{"formula": "orthorhombic Nb3AsP2", "sg": "Fdd2, #43", "case": "(010) surface, 14.3 Å thin film", "xc": "BEEF-vdW", "electron affinity [eV]": 4.20}
{"formula": "orthorhombic Ag2GeSSe2", "sg": "Cmc21, #36", "case": "(010) surface, 7.1 Å thin film", "xc": "HSE06", "electron affinity [eV]": 4.09}